Simulation summary

Q: What does r2SCAN give for ScZr6In (P4/mmm) (remark: metallic, and in good metals electrons carry most of the heat)?
A: The bulk/shear modulus ratio is 2.09, the longitudinal elastic wave velocity (v_l) is 4.80 km/s, the transverse elastic wave velocity v_t is 2.60 km/s, the Debye velocity is 2.90 km/s, the Θ_D is 304 K and the minimum lattice thermal conductivity is 0.69 W m⁻¹ K⁻¹.